Compound	Symmetry	Case	Functional	Energy cost of the most favourable interchange of two atoms of different species [eV]
In4SnS8	R3m	-	r2SCAN+rVV10	-0.02
tetragonal manganese aluminum silicide MnAl2Si	P4_2/mnm	elements: metals	r2SCAN	0.45
orthorhombic barium lutetium selenide BaLu2Se4	Pnma	-	r2SCAN	2.62
orthorhombic intermetallic MnCo3Ga2	Cmmm	-	r2SCAN	0.03